Computed values

formula  case  functional  lowest diagonal component of the elastic dipole tensor in its principal axes, for charge state +2 and a Fermi level at the valence band edge (positive if it swells the crystal) [eV]  second-largest principal value of the elastic dipole tensor Pij at q = +2 with the Fermi level at the valence band edge (positive sign for expansion) [eV]  largest elastic dipole eigenvalue at charge +2, Fermi energy at the valence-band maximum (positive if the lattice expands) [eV]
ZB indium monophosphide  C substitutional on P adjacent to a C substitutional on P (CP–CP), lowest-energy configuration for each charge state  DD-r2SCAN  -4.4  -1.5  -0.4